## hexagonal BAs (space group P63/mmc), two-dimensional crystal, 1 layer
DFT (LDA) results
ionization energy: 5.1 eV

## monoclinic Ge3Si3N8 (space group Pm)
HSE06@PBE results
calculated band gap: 4.9 eV